methylated a-SiO2 (SiOCH model) with 2.8 Si-CH3 and 1.4 OH per nm², reaction O-H* + Si(NCO)4 → O-Si(NCO)3* + HNCO, 1.45 nm² periodic slab model by rev-vdW-DF2//r2SCAN+rVV10 (remark: not checked against measurements; one patch of a glass that a learned potential made; the slab may have a lower form) -> reaction energy from the separated reactants to the adsorbed products -1.08 eV, net reaction energy with reactants and products at infinite separation -0.66 eV, ΔE_rxn (separated reactants → separated products, surface annealed) -0.75 eV, product desorption energy 0.42 eV